Crystal; Functional; Remark; Formation energy of the Ti vacancy [eV]
titanium self-diffusion along the symmetric [1-210] tilt grain boundary on the (10-11) plane in hcp Ti; PBEsol; "the same calculation in r2SCAN missed its lab check; not relaxed in its magnetic state"; 1.30